{"compound": "cubic Zn4P6ON12", "space_group": "I-43m", "system": "nitrogen antisite on the zinc site", "method": "HSE06", "transition level ε(+/2+) measured from the VBM [eV]": 0.59, "transition level ε(+/2+) measured down from the CBM [eV]": 4.04, "transition level ε(0/+) measured from the VBM [eV]": 1.28, "transition level ε(0/+) measured down from the CBM [eV]": 3.35, "transition level ε(-/0) measured from the VBM [eV]": 2.04, "transition level ε(-/0) measured down from the CBM [eV]": 2.60}
{"compound": "Al3O3N", "space_group": "R-3m", "system": "Cr on Al's site, site 9d at 0.5 0 0.5", "method": "r2SCAN with HSE06 band edges", "remark": "further charges may be stable", "number of unpaired spins in charge state +2": 1, "number of unpaired spins in charge state +1": 2, "number of unpaired spins in charge state 0": 3, "number of unpaired spins in charge state -1": 4}
{"compound": "monoclinic As2Se3", "space_group": "P21/c", "method": "r2SCAN+rVV10", "energy of exfoliation [meV/Å²]": 19.9, "energy cost per atom of exfoliating a layer [meV atom⁻¹]": 104, "single-layer ionization energy (IE) [eV]": 5.68, "monolayer EA [eV]": 3.64}
{"compound": "orthorhombic InGaAlSb3", "space_group": "Imm2", "system": "silicon atom occupying a gallium lattice site", "method": "r2SCAN+rVV10 with HSE06 band edges", "transition level ε(0/+) measured from the VBM [eV]": 0.94, "transition level ε(0/+) measured down from the CBM [eV]": 0.01}
{"compound": "hexagonal Dy2O3 (0001)", "system": "terminated by O over Dy, from the bulk band edges", "method": "HSE06", "remark": "4f levels left out", "CBM depth below vacuum [eV]": 1.40}
{"compound": "beta-Ga2O3", "space_group": "C2/m", "system": "Al on Ga's site next to N on O's site", "method": "PBE0", "remark": "Al_Ga–N_O(+5) may not be converged; Al_Ga–N_O(+4) has rearranged away from the named sites; the host may rearrange around Al_Ga–N_O(+4); the host may rearrange around Al_Ga–N_O(+5)", "transition level ε(4+/5+) measured from the VBM [eV]": 0.99}
{"compound": "cubic MoAl12 (211)", "space_group": "Im-3", "system": "terminated by 2 Al over Al", "method": "r²SCAN", "work function Φ [eV]": 4.18}
{"compound": "HfZrAs2Te2", "space_group": "Imm2", "system": "(010) surface, ending in As over HfZrTe2", "method": "r²SCAN", "surface relaxation Δz of the outer As atoms (relative to the slab center, outward positive) [Å]": -0.11}